DFT results

We ran r²SCAN ΔSCF on the mean line of the regular O atoms 3 to 5.5 Å from the metal in the orthorhombic Hf0.5Zr0.5O2 in a stack of W(001)/Hf0.5Zr0.5O2/W(001) heterostructure with Hf0.5Zr0.5O2 in the orthorhombic phase (remark: one small model of the interface; the oxide's binding energies are probably too high) and found that its core-level O 1s binding energy (from the Fermi level, calibrated to one measured line) is 531.12 eV.
When a Zr atom (bonded to 3 N and 5 C, and to O of the surface) of intact adsorbed ZrCp(NMe2)3 on OH-terminated amorphous HfO2 (6.7 OH nm⁻²) (adsorbed at a surface density of 0.84 × 10¹⁴ per cm²) is calculated with r²SCAN ΔSCF on r²SCAN+rVV10 geometries (remark: not checked against measurements; one small patch, and a learned potential made the glass; a bond of the surface opens; less sure for a transition metal in a compound), the core-level Zr 3d5/2 binding-energy shift (relative to Zr bonded to 3 N and 5 C in gaseous ZrCp(NMe2)3) is -0.16 eV, the initial-state part of the Zr 3d5/2 shift (relative to Zr bonded to 3 N and 5 C in gaseous ZrCp(NMe2)3) is 0.65 eV and the final-state (screening) part of the Zr 3d5/2 shift (relative to Zr bonded to 3 N and 5 C in gaseous ZrCp(NMe2)3) is -0.81 eV.
We ran r2SCAN on an O atom (of a hydroxyl; neighbours Zn at 1.95 Å (which has 4 O), In at 2.21 Å (6 O), In at 2.21 Å (5 O); H at 1.060 Å; 1.06 Å from the defect) at interstitial H (charge -1; as a hydroxyl; nearest metals Zn at 2.2 Å, In at 2.4 Å, Zn at 2.5 Å, In at 2.6 Å and Zn at 2.6 Å) in amorphous In-Zn oxide (In:Zn = 1:3) (remark: such values missed their lab check; a learned potential made the glass; it may ionize in a larger cell; metals trap two of the electrons, and in HSE06 such forms are almost never as stable as charge +1; includes a lasting rearrangement of the glass; the sign means little, as η is near 1) and found that its quadrupole coupling C_Q of ¹⁷O is 1.89 MHz and its field-gradient asymmetry η is 0.99.
When MnO2⁺ formation from gas-phase MnO2F (e⁻ + MnO2F → MnO2⁺ + F + 2e⁻) is calculated with ωB97M-V//ωB97X-D3(BJ) (remark: not checked against measurements; the double hybrid and the other functionals disagree; a ground state's spin is unsure), the thermochemical threshold energy at 0 K is 14.55 eV.
When the fourth transition state in the aqueous cleavage of the In-O bond of In(OH)2(H2O)-OZn(OH)(H2O)2 (a cluster model of an oxide of In, Ga, Zn or Sn, such as IGZO or ITO) by HF2⁻ (3 further explicit waters, etchant at 1 mol/L, a path on which the metal first binds the new group; at this point: In-O breaks) is calculated with B3LYP-D4/C-PCM, the In-O distance (bond to the leaving group) is 3.272 Å and the magnitude of the imaginary frequency is 101 cm-1.
When AsH3 adsorbed on hydroxylated α-quartz SiO2(0001) with 9.7 geminal OH groups per nm² (molecularly adsorbed at 0.70 per nm²) is calculated with r²SCAN+rVV10, the net Bader charge on the adsorbate is 0.03 e and the vacuum level shift on adsorption is -0.08 eV.
When interstitial Si in HfSi2 [Cmcm] is calculated with r2SCAN (remark: this method missed its lab check on diffusion in compounds), the migration barrier (along a) is 0.80 eV, the activation energy of diffusion, formation plus migration (along a, stoichiometric crystal at 300 °C) is 4.34 eV, the migration barrier (along b) is 1.37 eV, the activation energy of diffusion, formation plus migration (along b, stoichiometric crystal at 300 °C) is 4.92 eV, the migration barrier (along c) is 0.84 eV and the activation energy of diffusion, formation plus migration (along c, stoichiometric crystal at 300 °C) is 4.38 eV.
We ran optB88-vdW//r²SCAN+rVV10 on the reaction Hf(MeCp)2Me(OMe) → C14H19HfO* + H* (by C-H scission; Hf(MeCp)2Me(OMe) = methoxo(methyl)bis(methylcyclopentadienyl)hafnium) at a full inhibitor layer of (dimethylamino)trimethylsilane (bound by SiMe3(NMe2) → SiC5H14N* + ½ H2; 1.9 per nm²) on bare Ru(0001) slab (slab cell with a surface area of 1.57 nm²) (remark: not checked against measurements; an unconfirmed saddle; the inhibitors move aside, over an unknown barrier) and found that its transition-state energy (relative to the separated reactants) is 0.24 eV, its activation barrier (from the adsorbed state) is 1.09 eV and its shift of the transition-state energy by the inhibitor (inhibited less uninhibited surface, each at its best site) is 1.81 eV.